Q: What does r2SCAN give for an O vacancy near the interface of Si4O5N2 on Si(001) (0.8 Å into the amorphous Si4O5N2 from interface 1, total charge 0, reaction: among the atoms of Si-Si + HF, a step that breaks F-H and forms Si-F and Si-H) (remark: one path at one site in one model; an end point may not be fully relaxed; may include a change elsewhere in the stack; the path dips below its end; the products have a lower arrangement; not checked against measurements)?
A: The E_FS − E_IS is -2.98 eV.

Task: estimate the RPBE result for an O vacancy near the interface of SiO2 on Si0.75Ge0.25(001) strained to Si (5.7 Å into the amorphous SiO2 from interface 1, total charge 0, reaction: Si-Si + HCl → Si-Cl + H-Si) (remark: one path at one site in one model; an end point may not be fully relaxed; may include a change elsewhere in the stack; the reactants have a lower arrangement; not checked against measurements).
Answer: E_FS − E_IS -0.85 eV

Q: What does HSE06 give for a near-interface Al-O bond (regular, non-defective) in the Al2O3/Ge(001) stack (0.9 Å into the amorphous Al2O3 from interface 1, the upper (001) face of Ge against Al2O3, total charge 0, reaction: Al-O + HF → Al-F + H-O) (remark: one path at one site in one model; the end is hardly a minimum; not checked against measurements)?
A: The E_FS − E_IS is 1.03 eV.

Q: What does RPBE give for an ordinary Si-N bond near the interface of Si3N4 with Si(001) (1.7 Å into the amorphous Si3N4 from interface 2, total charge 0, reaction: among the atoms of Si-N + H2, a step that breaks H-H and forms Si-H and N-H) (remark: one path at one site in one model; not checked against measurements)?
A: The E_FS − E_IS is 1.09 eV.

Task: estimate the r²SCAN+rVV10 result for an intact Hf–O bond close to the HfO2/GaAs(110) interface (1.8 Å into the amorphous HfO2 from interface 1, the upper (110) face of GaAs against HfO2, total charge 0, reaction: Hf-O + H2 → Hf-H + H-O) (remark: one path at one site in one model; the reactants have a lower arrangement; the products have a lower arrangement; not checked against measurements).
Answer: E_FS − E_IS 0.72 eV

Q: What does RPBE give for Si dangling bond back-bonded to one Ge, one O and one Si near the interface of HfO2/SiO2 on Si0.5Ge0.5(001) pseudomorphically strained to Si (0.4 Å into the Si0.5Ge0.5 from interface 4, the lower (001) face of Si0.5Ge0.5 against SiO2, total charge 0, reaction: among the atoms of Si• + HF, a step that breaks Hf-F and forms Si-F) (remark: one path at one site in one model; the reactants have a lower arrangement; the products have a lower arrangement; not checked against measurements)?
A: The E_FS − E_IS is 0.73 eV.

Task: estimate the HISS result for a C dangling bond (backed by three Si, a C adatom over a second-layer C) near the interface of SiO2 on the polar faces of 4H-SiC (0.5 Å into the amorphous SiO2 from interface 1, the Si face, (0001), of 4H-SiC against SiO2, total charge +1, reaction: among the atoms of C-H + H on an anion, a step that breaks C-H and C-H and forms C-C, Si-C and H-H) (remark: one path at one site in one model; the same calculation in HSE06 missed its lab check).
Answer: E_FS − E_IS 2.16 eV

Q: What does r2SCAN give for a regular O atom near the interface of amorphous SiO2 on rutile SnO2(101) (0.8 Å into the amorphous SiO2 from interface 1, total charge +1, reaction: O-H → H on another O, sought towards the channel's middle) (remark: one path at one site in one model; not checked against measurements)?
A: The E_FS − E_IS is 0.73 eV.